SnGeTe2 (Cm), (010) surface, 8.6 Å film | r²SCAN | ionization potential (IP): 4.84 eV
tetragonal Sr2TiO3F2 (P4/nmm, No. 129), (100)-oriented surface, slab thickness = 5.6 Å | r2SCAN+D3(BJ) | ionization potential (IP): 5.67 eV
CsRhSe2 (P-3m1), (11-20) surface, 9.7 Å film | rev-vdW-DF2 | ionization potential (IP): 3.15 eV
orthorhombic Cu2GeSSe2 (Cmc2_1, No. 36), (100)-oriented surface, slab thickness = 11.5 Å | r²SCAN | ionization potential (IP): 4.93 eV
tetragonal CrBr2 (P4_2/mnm, No. 136), (001)-oriented surface, slab thickness = 9.4 Å | TM | ionization potential (IP): 4.87 eV
triclinic Te2O3F2 (P-1, No. 2), nanosheet, 1L | HISS+SOC | ionization potential (IP): 8.63 eV
monoclinic InGa3Te2Se2 (Cm, No. 8), nanosheet, 1L | r²SCAN (remark: doubtful) | ionization potential (IP): 5.51 eV
ScAg2InO4 (P-3m1), (10-10) surface, 14.0 Å film | r²SCAN | ionization potential (IP): 5.55 eV